Computed values

- Hf(OEt)4 adsorbed on bare Cu(111), coverage 0.67 per nm², intact: r²SCAN+rVV10 minimum Hf-Cu distance between adsorbate Hf and surface Cu 2.88 Å, minimum O-Cu distance between adsorbate O and surface Cu 2.01 Å, largest change in Hf-O bond length on adsorption 0.149 Å, largest change in C-O bond length on adsorption 0.032 Å